DFT results

Within PBEsol, the Sc-Zn-Pb compound Sc₂ZnPb (P4/mmm) (+3% uniaxial strain along [100]) is found to have a density of states within about 0.2 eV of the Fermi level of 0.674 states/eV per atom, a mean Fermi velocity of 3.048 10⁵ m/s, an energy relative to the unstrained cell of 0.782 meV/atom and a uniaxial stress, positive in tension of 0.084 GPa.
the titanium tantalum germanide TiTaGe₂ (Pmm2) (+2% biaxial strain in the (100) plane, other dimensions held) was studied in SCAN, where its density of states within about 0.2 eV of the Fermi level equals 0.426 states/eV per atom and its mean Fermi velocity equals 6.140 10⁵ m/s.
Within WC, the Ti-Mo-Re compound TiMoRe₂ (Fm-3m) is found to have a density of states within about 0.2 eV of the Fermi level of 0.400 states/eV per atom and a mean Fermi velocity of 4.098 10⁵ m/s.
hcp titanium (-2.4% biaxial strain in the (0001) plane) was studied in PBE, where its density of states within about 0.2 eV of the Fermi level equals 1.075 states/eV per atom, its mean Fermi velocity equals 2.680 10⁵ m/s, its energy relative to the unstrained cell equals 13.45 meV/atom and its mean in-plane stress, positive in tension equals -5.173 GPa.
Within LDA, HgGaSeTe (P4/mmm) is found to have a density of states within about 0.2 eV of the Fermi level of 0.431 states/eV per atom and a mean Fermi velocity of 7.957 10⁵ m/s.
the barium yttrium copper oxide BaYCu₂O₅ (P4/mmm) (-2.25% biaxial strain in the (001) plane) was studied in PBEsol, where its density of states within about 0.2 eV of the Fermi level equals 0.473 states/eV per atom.
Within PBEsol, the titanium molybdenum vanadium nitride TiMoVN₃ (Imm2) (at 3 GPa) is found to have a density of states within about 0.2 eV of the Fermi level of 0.625 states/eV per atom.
MgCuO2 (R-3m) was studied in LDA (VWN), where its density of states within about 0.2 eV of the Fermi level equals 1.361 states/eV per atom, its mean Fermi velocity equals 1.327 10⁵ m/s and its largest spin moment on one atom equals 0.000 μB.
the Tm-Y-Ag compound TmYAg₂ (Fm-3m) (+1.5% biaxial strain in the (111) plane) was studied in PW91, where its density of states within about 0.2 eV of the Fermi level equals 3.539 states/eV per atom, its mean Fermi velocity equals 1.062 10⁵ m/s, its spin polarisation near the Fermi level equals -81.20 % and its largest spin moment on one atom equals 1.276 μB.
the Fe-Co-Pd-Ni compound Fe₅Co₂PdNi₂ (P4/mmm) (+0.75% uniaxial strain along [001]) was studied in PBE, where its density of states within about 0.2 eV of the Fermi level equals 1.171 states/eV per atom, its spin polarisation near the Fermi level equals -74.78 %, its largest spin moment on one atom equals 2.878 μB and its uniaxial stress, positive in tension equals 0.666 GPa.
Within PBE, ordered Zr₀.₇₅Hf₀.₂₅ (Pm-3m) is found to have a density of states within about 0.2 eV of the Fermi level of 1.486 states/eV per atom, a mean Fermi velocity of 4.366 10⁵ m/s, a Drude plasma energy (mean over directions) of 6.184 eV and a resistivity times mean free path, ρλ (mean over directions) of 6.286 10⁻¹⁶ Ω m².
Within LDA, the strontium zirconium niobium oxide Sr₂ZrNbO₆ (P4/mmm) is found to have a density of states within about 0.2 eV of the Fermi level of 0.223 states/eV per atom.